- PtGeO2 (P4/nmm, no. 129): r2SCAN+rVV10 volume 12 Å³ per atom
- AlPSiS (P3m1, no. 156): LDA+SOC hole mass (harmonic mean over directions) 0.571 m_e
- CuInSnSe4 (Imma, no. 74): PET-OMat-S (machine-learned potential) shear modulus (Hill average) 21.66 GPa, Young's modulus (Hill average) 57.55 GPa, Poisson's ratio (Hill average) 0.329, longitudinal speed of sound in a polycrystal 3.817 km/s, transverse speed of sound in a polycrystal 1.928 km/s, elastic Debye temperature 220.2 K
- Sr2AsCl (R-3m): PBEsol volume 30 Å³ per atom
- Sr3Sc2HfO9 (P-3m1, no. 164): rMS-RPBEl density of states within about 0.4 eV of the Fermi level 0.708 states/eV per atom
- C26H10N4 (P-1), at 4 GPa: r2SCAN+D3(BJ) longest distance from C to its first shell of neighbours 1.443 Å, change in volume -17.32 %
- Ti3Ni2AgAl15 (Cm): GAM density of states within about 0.4 eV of the Fermi level 0.511 states/eV per atom
- SrPb2Te2Se (Immm, no. 71): AK13 calculated smallest direct gap 2.016 eV
- HfZr3Mo2Si4 (Amm2, no. 38): HSE06 calculated band gap 0.0 eV
- MgAg2SiSe4 (I-42m, no. 121): HSE06 calculated band gap 1.8 eV
- Li2HgSnS2Te2 (C2, no. 5), strained +1.8% in shear between [010] and [001]: HSE06 calculated band gap 1.9 eV
- Ti2Mo3 (R-3m, no. 166): r2SCAN density 8.100 g/cm³, mean distance to the nearest neighbour 2.675 Å, lattice constant a 4.431 Å, lattice constant c 13.88 Å, mean distance from the Ti site to its 14 nearest neighbours 2.915 Å
- Ti2FeNi9 (P4/mmm): r2SCAN transverse speed of sound in a polycrystal 3.606 km/s, elastic Debye temperature 534.3 K
- Sr2GeS3 (C2/c): SevenNet-l3i5 (machine-learned potential) formation energy -1.5 eV per atom
- Sn2Zn5S7 (R3m): r2SCAN+rVV10 volume 22 Å³ per atom
- chalcopyrite MgGeAs2, +2.4% equibiaxial strain in (100): HSE06 electron effective mass 0.10 electron masses
- GeH3BCl5AsSi (P21/m, no. 11), 1 GPa: r2SCAN+D3(BJ) electron effective mass 1.90 electron masses
- Nb3Mo13 (Amm2, no. 38), -0.8% equibiaxial strain in (001): HSE06 density of states within about 0.4 eV of the Fermi level 0.428 states/eV per atom, energy relative to the unstrained cell 2.550 meV/atom, mean in-plane stress, positive in tension -3.559 GPa
- InSbSe2 (R3m, no. 160): r2SCAN+rVV10 density 5.847 g/cm³, mean distance to the nearest neighbour 2.898 Å, lattice constant a 4.066 Å, lattice constant c 23.48 Å, mean distance from the Se site to its first shell of neighbours 2.924 Å
- HfTiS3Se (Cm), +1.8% shear strain between [001] and [010]: r2SCANh calculated band gap 0.9 eV
- Ti4AlC2Se (P-6m2): PBEsol formation energy -1.0 eV per atom
- Ag2CuAl5 (Cmmm, no. 65), -2.25% equibiaxial strain in (010): rMS-RPBEl density of states within about 0.2 eV of the Fermi level 0.338 states/eV per atom
- Hf2ZrSe4Te2 (Cm, no. 8), same cell size and shape as Hf2TiSe4Te2: LDA density of states within about 0.2 eV of the Fermi level 0.197 states/eV per atom
- CaHgGe (P4/nmm): PBEsol formation energy -0.5 eV per atom